Calculated properties

r²SCAN+rVV10 run on perovskite BaZrO3, (111) film at -2% biaxial strain, space group P-1 (remark: not checked against measurements; its symmetry isn't settled) finished: O contribution to the valence band maximum = 0.99, Zr contribution to the conduction band minimum = 0.87, Ba contribution to the conduction band minimum = 0.08, O contribution to the conduction band minimum = 0.05